DFT-LDA run on rhombohedral BaHfP2 (R-3m, #166), (11-20) slab, 9.7 Å slab finished: workfunction = 3.56 eV
r2SCAN+SOC run on tetragonal ZrGa2Al (I-4m2, #119), neutral Zr-on-Al antisite defect, 36-atom supercell finished: average DOS within approximately ±0.4 eV of the Fermi level = 0.319 states/eV per atom
HISS+SOC run on Ta2Ru (P4/mmm), (101) surface, 12.1 Å film finished: average DOS within approximately ±0.2 eV of the Fermi level = 0.488 states/eV per atom
optPBE-vdW run on 4Ha-niobium diselenide, Na at the Nb position (site 1 of 3), 1 in every 16 substituted (remark: doubtful: the cells may differ in a second way, such as a distortion that only some of them made, so their differences needn't come from the stated change) finished: average DOS within approximately ±0.4 eV of the Fermi level = 0.693 states/eV per atom
r2SCAN+rVV10 run on tetragonal CaPdIn5 (P4/mmm, #123), neutral interstitial N atom, 28-atom supercell, referenced to the pure elements (remark: doubtful) finished: formation energy = 0.50 eV
PET-OMat-S (machine-learned potential) run on rhombohedral CoPt2Cu (R-3m, #166) finished: average volume per atom = 13.8 Å³ per atom
r2SCAN+rVV10 run on monoclinic Cd3AsI3 (Pm, #6), neutral As monovacancy, 28-atom supercell finished: net spin magnetization integrated over the cell = 0.983 Bohr magnetons, highest spin magnetic moment among all atomic sites = 0.089 Bohr magnetons
rev-vdW-DF2 run on hexagonal tungsten ditelluride (WTe2) (P-6m2, #187), nanosheet, 3-layer stack finished: cleaving energy = 0.37 J m⁻²